{"compound": "Ga7AlN6P2", "space_group": "Pm", "system": "neutral O_i, 32-site supercell", "method": "r2SCAN", "displacement d_max of the most displaced host atom [angstrom]": 0.498}
{"compound": "Hf3ZrN2", "space_group": "P-3m1", "system": "neutral N_i, 36-site supercell", "method": "r2SCAN", "displacement d_max of the most displaced host atom [angstrom]": 0.128}
{"compound": "W3Mo", "space_group": "P4/mmm", "system": "neutral O_i, 32-site supercell", "method": "r2SCAN", "displacement d_max of the most displaced host atom [angstrom]": 0.224}
{"compound": "Al5AsSb4", "space_group": "I-4", "system": "neutral H_i, 40-site supercell", "method": "r2SCAN", "displacement d_max of the most displaced host atom [angstrom]": 0.608}
{"compound": "YCuP", "space_group": "P6_3/mmc", "system": "neutral Y_i, 24-site supercell", "method": "r2SCAN", "displacement d_max of the most displaced host atom [angstrom]": 0.894}
{"compound": "strontium metasilicate", "space_group": "Pm-3m", "system": "neutral F_i, 40-site supercell", "method": "r2SCAN", "displacement d_max of the most displaced host atom [angstrom]": 1.195}
{"compound": "GaBAs2", "space_group": "Fmm2", "system": "neutral Cu interstitial, 32-atom cell", "method": "r2SCAN", "displacement d_max of the most displaced host atom [angstrom]": 0.137}
{"compound": "CaPd2Ga3", "space_group": "P6/mmm", "system": "neutral Ca_i, 36-site supercell", "method": "r2SCAN", "displacement d_max of the most displaced host atom [angstrom]": 0.751}
{"compound": "RbLi2YCl6", "space_group": "R-3", "system": "neutral Y_i, 40-site supercell", "method": "PBEsol", "displacement d_max of the most displaced host atom [angstrom]": 3.887}
{"compound": "Mo6SnSe8 Chevrel phase", "system": "neutral Mo_i, 30-site supercell", "method": "r2SCAN", "displacement d_max of the most displaced host atom [angstrom]": 0.576}
{"compound": "AuCu3-type PuAl3", "system": "neutral Al_i, 32-site supercell", "method": "PBEsol", "displacement d_max of the most displaced host atom [angstrom]": 0.515}
{"compound": "Cs4TeHI", "space_group": "I4mm", "system": "neutral Cs vacancy (next to 1 H), 35-atom cell", "method": "r2SCAN", "displacement d_max of the most displaced host atom [angstrom]": 0.820}
{"compound": "MgNi2IrO6", "space_group": "R3", "system": "neutral Ar_i, 40-site supercell", "method": "r2SCAN", "remark": "doubtful", "displacement d_max of the most displaced host atom [angstrom]": 0.491}
{"compound": "BaCaZnTe3", "space_group": "Cmcm", "system": "neutral Te vacancy (5-fold site), 36-atom cell", "method": "HSE06", "displacement d_max of the most displaced host atom [angstrom]": 0.792}
{"compound": "MgZn2O3", "space_group": "I-4m2", "system": "neutral H interstitial, 30-atom cell", "method": "r2SCAN", "displacement d_max of the most displaced host atom [angstrom]": 0.624}
{"compound": "Nb4Ir3Rh", "space_group": "Pmmm", "system": "neutral B_i, 32-site supercell", "method": "r2SCAN", "displacement d_max of the most displaced host atom [angstrom]": 0.273}
{"compound": "Hf5S2Se6Te2", "space_group": "P3m1", "system": "neutral O_i, 45-site supercell", "method": "r2SCAN+D3(BJ)", "displacement d_max of the most displaced host atom [angstrom]": 1.911}
{"compound": "Ni6InSb", "space_group": "P-6m2", "system": "neutral H_i, 24-site supercell", "method": "r2SCAN", "displacement d_max of the most displaced host atom [angstrom]": 0.038}
{"compound": "MnPd3", "space_group": "P6_3/mmc", "system": "neutral He_i, 24-site supercell", "method": "r2SCAN", "displacement d_max of the most displaced host atom [angstrom]": 0.344}
{"compound": "HfTa4VC4", "space_group": "P2/m", "system": "neutral C interstitial, 30-atom cell", "method": "r2SCAN", "displacement d_max of the most displaced host atom [angstrom]": 0.127}
{"compound": "Ti3Cr2Si3", "space_group": "P6_3/mcm", "system": "neutral H_i, 32-site supercell", "method": "r2SCAN", "displacement d_max of the most displaced host atom [angstrom]": 0.013}
{"compound": "YMnCo4", "space_group": "F-43m", "system": "neutral V_Co, 24-site supercell", "method": "r2SCAN", "displacement d_max of the most displaced host atom [angstrom]": 0.199}
{"compound": "Zr5S2", "space_group": "P-1", "system": "neutral H_i, 28-site supercell", "method": "r2SCAN", "displacement d_max of the most displaced host atom [angstrom]": 0.035}
{"compound": "tetragonal yttrium oxide chloride", "system": "neutral Li_i, 24-site supercell", "method": "r2SCAN", "displacement d_max of the most displaced host atom [angstrom]": 0.190}
{"compound": "ScIn2S4", "space_group": "Imma", "system": "neutral Sc_i, 28-site supercell", "method": "r2SCAN", "displacement d_max of the most displaced host atom [angstrom]": 2.288}
{"compound": "Ga5AlN4As2", "space_group": "Cm", "system": "neutral V_Ga (site 3 of 5), 36-site supercell", "method": "r2SCAN", "displacement d_max of the most displaced host atom [angstrom]": 0.516}
{"compound": "Be2H4BNO3F2", "space_group": "R3", "system": "neutral Be_i, 52-site supercell", "method": "r2SCAN+D3(BJ)", "displacement d_max of the most displaced host atom [angstrom]": 2.245}
{"compound": "KMgAuSe2", "space_group": "P2/c", "system": "neutral O interstitial, 30-atom cell", "method": "r2SCAN", "displacement d_max of the most displaced host atom [angstrom]": 0.531}
{"compound": "SrW4O12", "space_group": "Im-3m", "system": "neutral H_i, 34-site supercell", "method": "r2SCAN", "remark": "doubtful: the cell's symmetry or starting geometry may have kept it from a lower structure", "displacement d_max of the most displaced host atom [angstrom]": 0.009}
{"compound": "In5AlP3As3", "space_group": "P1", "system": "neutral P_i, 24-site supercell", "method": "r2SCAN", "displacement d_max of the most displaced host atom [angstrom]": 1.492}
{"compound": "Sr5Cu2O8", "space_group": "I4/mmm", "system": "neutral Cu_i, 45-site supercell", "method": "r2SCAN", "displacement d_max of the most displaced host atom [angstrom]": 0.831}
{"compound": "Ca2BiTaO6", "space_group": "R-3", "system": "neutral O_i, 30-site supercell", "method": "HSE06", "remark": "doubtful: the cells may differ in a second way, such as a distortion that only some of them made, so their differences needn't come from the stated change", "displacement d_max of the most displaced host atom [angstrom]": 0.832}